Computed values

4H-CSi, S_C–Ti_Si pair, 4H polytype, charge +2, on the C site with 4 Si at 1.89 Å and the Si site with 4 C at 1.88 to 1.89 Å, atom: Ti with 4 C at 1.97 to 2.25 Å, 1 S at 2.46 Å and 3 Si at 2.62 Å, part of the defect | r2SCAN ΔSCF (remark: such values missed their lab check, which had only other elements) | core-level Ti 2p binding-energy shift (relative to Ti on Si's site at charge 0): 0.64 eV | initial-state part of the Ti 2p shift (relative to Ti on Si's site at charge 0): 0.71 eV | final-state (screening) part of the Ti 2p shift (relative to Ti on Si's site at charge 0): -0.07 eV
antiferrodistortive O₃SrTi, Ir_Ti, charge -1, atom: Ti with 6 O at 1.88 to 1.98 Å, 3.9 Å from the defect | HSE06 ΔSCF on r2SCAN geometries (remark: such values missed their lab check, which had only other elements) | core-level Ti 2p binding-energy shift (relative to the perfect crystal): -0.44 eV